DFT results

Crystal & Symmetry & System & Functional & Remark & Result & measured \\
\hline
PtPdSi & F$\bar{4}$3m, #216 & - & DFT (PBE) & - & lowest q = 0 optical phonon frequency ν$_{opt}$ (minus sign if imaginary) 171.0 cm-1 & - \\
Li$_2$MnCl$_4$ & Cmmm, #65 & - & DFT (PBE) & - & net spin moment 0.71 μB per atom & - \\
cubic lead zirconate & Pm$\bar{3}$m, #221 & - & DFT (PBEsol) & - & arithmetic mean of the Voigt and Reuss shear moduli 82.71 GPa; E$_{Hill}$ 213.2 GPa; C11 324.0 GPa; C12 90.90 GPa; C44 65.56 GPa & C11 = 212 GPa (cubic perovskite, single crystal, paraelectric phase, 151 K above Tc, slightly clamped, Brillouin light scattering), C44 = 62.6 GPa (cubic perovskite, single crystal, paraelectric phase, close to the antiferroelectric transition temperature, Brillouin light scattering) \\
In2SeS & P-3m1 & -3% biaxial strain in the (0001) plane & PBE+D3(BJ) & - & lattice parameter along the a axis 3.838 Å; cell parameter along the c axis 16.77 Å; mass per unit volume 5.289 g/cm^3; mean NN distance 2.572 Å; distance from selenium to the closest atom in its first coordination shell 2.620 Å; maximum first-shell bond length around selenium 2.620 Å & - \\
GaB$_5$N$_3$P$_3$ & P$\bar{6}$m2, #187 & - & rev-vdW-DF2 & - & lattice parameter along the a axis 3.036 Å; cell parameter along the c axis 19.97 Å; mass per unit volume 2.695 g/cm^3; mean NN distance 1.754 Å & - \\
RhCo & R$\bar{3}$m, #166 & - & MS2 & - & density of electronic states g(E) within roughly 0.2 eV on either side of the Fermi level 1.285 states/eV per atom; Fermi-surface average of v$_F$ 3.668 10⁵ m/s; spin polarization P close to the Fermi level -43.51 %; max. atomic spin moment m$_s$ 2.063 μ_B & - \\
Pb$_3$SiO & Pm$\bar{3}$m, #221 & on the lattice of Ba3SiO & DFT (PBE) & - & mean NN distance 2.923 Å; mean bond length between the Pb site and its 2 nearest neighbours 2.699 Å & - \\
CsSr$_2$AsI$_2$ & P$\bar{6}$m2, #187 & - & DFT (PBEsol) & - & C13 12.48 GPa; C33 47.90 GPa; C44 14.54 GPa; polycrystalline Poisson's ratio ν (Hill average) 0.264; polycrystalline longitudinal sound velocity 3.000 km/s; polycrystalline transverse sound velocity 1.698 km/s & - \\
MgCd$_2$HgTe$_4$ & Cm, #8 & - & MACE-MPA-0+D3(BJ) (machine-learned potential) & - & enthalpy of formation -0.40 eV atom⁻¹ & - \\
In$_2$GaSc$_3$N$_6$ & Cm, #8 & - & DFT (PBEsol) & - & electron band mass 0.28 m0 & - \\
In$_2$Ga$_2$Se$_3$Te & P3m1, #156 & - & MACE-MPA-0+D3(BJ) (machine-learned potential) & without LO-TO splitting & highest optical phonon frequency at Γ 268 cm-1 & - \\
BiNaCs2F6 & Fm-3m & lattice parameters set to Cs2CuBiF6 values & DFT (PBEsol) & - & orientationally averaged effective hole mass (harmonic average) 5.334 m0 & - \\
ordered AlTe$_{0.25}$Se$_{0.25}$S$_{0.5}$ & P3m1 & - & r2SCAN+D4 & - & volume 24.9 Å3/atom & - \\
ZrRuGe2Si2 & C2 & -1% uniaxial strain along [010] & MACE-MPA-0 (machine-learned potential) & - & volume 15.6 Å3/atom & - \\
zirconium monoarsenide & Fm$\bar{3}$m, #225 & +0.5% biaxial strain in the (001) plane & DFT (PBE) & - & mass per unit volume 6.715 g/cm^3; mean NN distance 2.727 Å; distance from zirconium to the closest atom in its first coordination shell 2.727 Å; maximum first-shell bond length around zirconium 2.745 Å; out-of-plane strain normal to (001) -0.146 % & - \\
Ba$_3$Ti$_2$SnO$_9$ & P4/mmm, #123 & at 12 GPa & DFT (PBE) & - & lattice parameter along the a axis 3.993 Å; cell parameter along the c axis 11.94 Å; mass per unit volume 6.718 g/cm^3; mean NN distance 2.138 Å; distance from titanium to the closest atom in its first coordination shell 1.939 Å; maximum first-shell bond length around titanium 1.996 Å & - \\
SrCaRu2O6 & I-42m & at 4 GPa & DFT (PBEsol) & - & change in cell volume -2.056 % & - \\
ZrNiSi$_2$ & P4/mmm, #123 & on the lattice of TiNiSi2 & DFT (PBE) & - & density of electronic states g(E) within roughly 0.2 eV on either side of the Fermi level 0.396 states/eV per atom; Fermi-surface average of v$_F$ 5.124 10⁵ m/s; max. atomic spin moment m$_s$ 0.000 μ_B & - \\
HfTiNi$_2$Sn$_2$ & Pmn2$_1$, #31 & - & HSE03 & - & calculated bandgap 0.41 eV & - \\
PbCdSe2 & R-3m & at 1 GPa & r2SCAN meta-GGA & - & volume 25.7 Å3/atom & - \\
Cu2 S4 Ti1 Zn1 & Pmn2$_{1}$ & - & DFT (PBEsol) & - & calculated bandgap 0.87 eV & - \\
PdPt$_3$Ni$_4$Si$_8$ & Pm, #6 & - & PET-OMat-S (machine-learned potential) & - & volume 13.8 Å3/atom & - \\
Cd2MnSeTe2 & Imm2 & -2% biaxial strain in the (001) plane & r2SCAN meta-GGA & - & net spin moment 0.83 μB per atom & - \\
ilmenite-type cadmium metastannate & - & +4.5% biaxial strain in the (11-20) plane, other dimensions held & DFT (PBEsol) & doubtful & orientationally averaged effective hole mass (harmonic average) 2.439 m0; ΔE vs. the undeformed cell 43.80 meV per atom & - \\